CaO (Pm-3m) / DFT (LDA) / total energy with respect to the NaCl-type structure: 445.3 meV atom⁻¹
hexagonal TiN (titanium(III) nitride) (P$\bar{6}$m2, hexagonal) / DFT-HSE06 (remark: doubtful: it includes the strain energy of another functional's geometry) / total energy with respect to the NaCl-type structure: 307.9 meV atom⁻¹
zinc blende strontium monoxide (F$\bar{4}$3m, cubic) / PET-OMat-S (machine-learned potential) / total energy with respect to the NaCl-type structure: 142.9 meV atom⁻¹